formula, symmetry, system, method, remark, result
MoGa₅, C2/c, "Zn substituting for Ga (10-fold site), 1 in every 30 substituted", PBEsol, -, substitution energy -0.07 eV
Ti₅GaSb₂, I4/mcm, "neutral Ga-on-Ti antisite defect (6-fold site), supercell size: 32 atoms", LDA, -, density of states within about 0.4 eV of the Fermi level 0.921 states/eV per atom
CaY₂Cu (110), P4/mmm, 9.9 Å slab, r²SCAN, -, work function 2.93 eV
Y₂CoNi₃As₄, C222, "Fe substituting for Ni (5-fold site), 1 in every 9 substituted", PBEsol, doubtful: it relaxed to a cell whose proportions differ from the given one's by over 8%, substitution energy 0.41 eV
Ti₂Ag₅ (110), I4/mmm, 6.1 Å slab, WC, -, density of states within about 0.2 eV of the Fermi level 0.950 states/eV per atom
hexagonal potassium bismuthide (0001), P6₃/mmc, 16.3 Å slab, LDA, -, ionization potential 1.75 eV
InAl2P2As, P63mc, "(10-10) surface, 6.9 Å film", r²SCAN, -, surface energy 0.66 J/m2
La₃AuAl₃Si₂, P-62m, -, r2SCAN+SOC, doubtful: it includes the strain energy of another functional's geometry, formation energy -0.68 eV/atom
Ni2SeS3, -, sheet, r²SCAN, -, electron affinity 5.25 eV
Ni₂TlSe₂ (101), I4/mmm, 7.3 Å slab, PBEsol, -, surface energy 0.47 J/m2
CuAlSeTe, I2₁2₁2₁, "S substituting for Se, 1 in every 8 substituted", HSE06, doubtful: it includes the strain energy of another functional's geometry, substitution energy -0.13 eV
TiGeO4, Pmmm, "F substituting for O (next to 1 Ge and 2 Ti), 1 in 24", PBEsol+DMFT, -, largest lasting moment of a d shell in the paramagnet 0.647 μB; largest instantaneous moment of a d shell 1.313 μB
Lu₅Ir₂ (001), C2/c, 10.4 Å slab, r²SCAN, -, surface energy 1.42 J/m2
HfMnRhGe, F-43m, -, PBEsol, -, volume 14.2 Å³/atom
PtAu₈Ag₆, R-3, -, EAM (force field), -, bulk modulus 134 GPa
Ti₂V₂C₃, C2/m, -, MACE-MPA-0 (machine-learned potential), -, volume 10.9 Å³/atom
Mg2CdZnO4, P4/mmm, "neutral Zn vacancy, 32-atom cell, from the pure elements", PBEsol, -, formation energy 3.34 eV
MnRu5Al4, P4/mmm, -, PBEsol, -, bulk modulus 226 GPa
ScCuOS, R-3m, "Cl substituting for O, 1 in every 8 substituted", HSE06, -, computed widest gap near the Fermi level 1.446 eV; computed gap between filled and empty levels 1.446 eV; net spin moment of the cell 1 μB; largest spin moment on one atom 0.189 μB
Pt₄GaSn, P4/mmm, "neutral Pt-on-Ga antisite defect, supercell size: 24 atoms", SCAN+rVV10, -, density of states within about 0.4 eV of the Fermi level 0.465 states/eV per atom
VRuAg₂, P4/nmm, -, rev-vdW-DF2, -, density of states within about 0.2 eV of the Fermi level 0.510 states/eV per atom
Sr₆AsPSb₂, Pmm2, -, PET-MAD-S 1.6+D3(BJ) (machine-learned potential), -, formation energy -1.31 eV/atom
MnCo2Sn, Fm-3m, "Ga substituting for Sn, 12.5% Ga", PBEsol, -, lattice constant a 5.869 Å; mean distance from the doped site to its 8 nearest neighbours 2.474 Å; change in volume per atom -1.582 %
laitakarite (Bi₄Se₃), -, "vanadium substituting for Bi (3-fold site), 1 in every 16 substituted", HSE06+D3(BJ), "doubtful: the moment doesn't fit the electron count, so bands are partly filled on this k-mesh", computed gap between filled and empty levels 0.000 eV; net spin moment of the cell 3.758 μB; largest spin moment on one atom 2.813 μB